Simulation summary

* (-111)-oriented monoclinic HfO2 after surface hydroxylation (2.3 × 10¹⁴ terminal and 2.3 × 10¹⁴ bridging OH groups/cm²), surface O atom (bonded to 2 Hf, and to Zn of the adsorbate; 0.6 Å below the adsorbate-free surface's top heavy atom) beside the adsorbed product of the step O-H* + O-ZnEt* → (O)2Zn* + C2H6 (earlier: ZnEt2 binds at O-H and loses Et as C2H6), coverage 0.76 per nm²: r²SCAN+rVV10 (remark: the product may have lower forms) smallest bond length d(O–Hf) 2.13 angstrom, max. O-Hf bond distance 2.18 angstrom, distance from surface O to the bonded Zn atom of the adsorbate 1.79 angstrom